First-principles data

Crystal; Symmetry; lab value; Functional; Remark; Result
CaSeO4; Pbcn; CaSeO4 (phase not stated): formation enthalpy = -265.25 kcal/mol (298 K); r2SCAN; -; ΔEf -1.63 eV/atom
nickel ditelluride; R-3m; NiTe2 (hexagonal, P-3m1): density = 7.575 g/cm³ (300 K); r²SCAN+rVV10; -; "calculated density 7.34 g/cc; formation energy ΔEcp relative to the most competing phases 22 meV per atom; cohesive energy Ec 3.53 eV/atom; N(EF) 0.51 per eV per atom"
V9Si8O23F4; P-1; -; r²SCAN+rVV10; -; "maximum local magnetic moment 2.16 Bohr magnetons; spontaneous magnetization 0.00 T; FM stabilisation energy against the most favourable competing order -254 meV per magnetic atom"
RbHg2O2; P-1; -; r2SCAN; -; "shear elastic modulus 10 GPa; Young's modulus 27 GPa"
In3Ga2Sb5; Cmc21; -; r²SCAN+rVV10; -; ΔEf -0.19 eV/atom
GeV2O6; P42/mnm; -; r2SCAN; -; mean atomic volume 9.6 Å^3/atom
lithium vanadium pyrophosphate; C2; -; r²SCAN+U; the magnetic order is undecided; total magnetic moment per atom 0.18 μ_B/atom
Mn3NiAgBaF11; R3c; -; r2SCAN; -; ΔEf -2.79 eV/atom
Ni3PdSb3; P-3m1; -; r²SCAN+rVV10; -; "calculated density 9.19 g/cc; formation energy ΔEcp relative to the most competing phases 90 meV per atom; cohesive energy Ec 4.14 eV/atom; N(EF) 0.43 per eV per atom"
HfFeZn2; R-3m; -; r2SCAN; -; "calculated density 9.92 g/cc; formation energy ΔEcp relative to the most competing phases 154 meV per atom; cohesive energy Ec 3.57 eV/atom; N(EF) 0.57 per eV per atom"
ZnGeF4; P21; -; r2SCAN; -; ΔEf -2.37 eV/atom
Cs2O; P42/mnm; -; the relaxation of a second structure type (r²SCAN); -; "Eg(fluorite) − Eg(starting phase) at the DFT level 1.71 eV; volume change on transformation to the fluorite structure -12.3 %"